DFT results

CdTiO₃ in R3c, #161 | PBEsol | ΔEf: -2.33 eV/atom; vs experimental value: CdTiO3 (phase not stated): formation enthalpy -1231.8 kJ/mol, or -2.5535 eV/atom (298 K)